Computed values

- Ba2ZrTiO6 (Amm2, No. 38): PBEsol cell length a 8.063 Å, b-axis lattice constant 5.832 Å, c-axis length 5.869 Å, density 6.134 g/cm3, average distance from each atom to its closest neighbor 2.117 Å, shortest Ba nearest-neighbour distance 2.796 Å
- Mn3Fe5 (Cmm2, No. 35): PET-OMat-S (machine-learned potential) lowest optical-branch frequency at the BZ center (negative for an imaginary mode) 39.74 cm⁻¹
- Bi2SbTe3 (P3m1, No. 156), (0001) plane strained biaxially by +1%: PET-OMAD-S+D3(BJ) (machine-learned potential) strain energy per atom 0.637 meV/atom, average in-plane stress (σ_xx + σ_yy)/2 (tensile > 0) 0.337 GPa
- ZnAl2P2I2 (R3m), at 4 GPa: LDA calculated electronic band gap 0.0 eV